Ti2V2N (P4/mmm)
functional: MS-PBEl
remark: doubtful: the cell and its end members may not have kept one structure
formation energy referenced to the Pm-3m phases of Ti4N and V4N: -18.04 meV atom⁻¹